| compound | space group | case | functional | result |
|---|---|---|---|---|
| In₅GaPAs₅ | P3m1 | neutral As vacancy (site 3 of 5), simulation box of 36 atoms | r²SCAN | mean radial displacement of the defect's first coordination shell (positive outward) -0.278 angstrom; maximum host-atom displacement 0.380 angstrom |
| Au-Cu-Sn compound Au₅CuSn₆ | P3̄m1 | (101̄0) facet, 11.2 Å thick film | SevenNet-l3i5 (machine-learned potential) | surface energy σ 0.36 J/m² |